DFT results

β-Si<sub>3</sub>N<sub>4</sub>(10-10) with 4.5 NH<sub>2</sub>/nm² and 4.5 NH/nm², band of the Si-N stretch of NH2 bonded to Si (2 modes per cell) at the reacting site after the step N-H* + HfCl4 → N-HfCl3* + HCl, 1.3 nm² surface cell by r2SCAN+rVV10 (remark: the product may have lower forms) → mean bond length ⟨r⟩ of the stretching bonds 1.730 Å, interatomic force constant along the bond axis, from the Cartesian Hessian 19.8 eV/Å²
α-cristobalite SiO2(101) with 4.9 single silanols per nm², band of the Si-O stretch of OH bonded to Si and Sn (one mode per cell) at the reacting site before the step Sn-O-H* + HfCl4 → Sn-O-HfCl3* + HCl (earlier: SnCl4 binds at O-H and loses Cl as HCl, then H2O replaces the grafted group's Cl with OH, releasing HCl (three times)), 1.6 nm² cell by rev-vdW-DF2 → mean bond length ⟨r⟩ of the stretching bonds 1.687 Å